* Cu₇Pd₂ (P3̄1m, No. 162): hybrid DFT (HSE06) calculated bandgap energy 0.00 eV
* Ni₅PdCo₂ (R3m, No. 160): DFT (PBEsol) stiffness matrix element C13 128.2 GPa, stiffness matrix element C33 413.9 GPa, stiffness matrix element C44 90.06 GPa, maximum site-projected spin moment 1.755 Bohr magnetons, Poisson's ratio νH in the Hill approximation 0.297, isotropic aggregate VP 6.148 km/s